First-principles data

crystal & system & functional & germanium-73 quadrupole coupling constant (QCC) [MHz] & Voronoi spin population of the atom [electrons] \\
\hline
rutile germanium(IV) oxide & defect pair of a N dopant on an O site and a Si dopant on a Ge site, charge 0, spin 1/2, about C2v symmetry, nucleus: Ge with 6 O at 1.88 to 1.93 Å, 4.41 Å from the atom with the most spin & PBEsol on HSE06 geometries & 15.7 & -0.001 \\
corundum (aluminum(III) oxide) & defect pair of a C dopant on an O site and a Ge dopant on an Al site, charge 0, spin 1/2, about C1 symmetry, nucleus: Ge with 1 C at 1.83 Å and 5 O at 1.88 to 2.09 Å, part of the defect, 1.83 Å from the atom with the most spin & r²SCAN on HSE06 geometries & 78.9 & 0.009 \\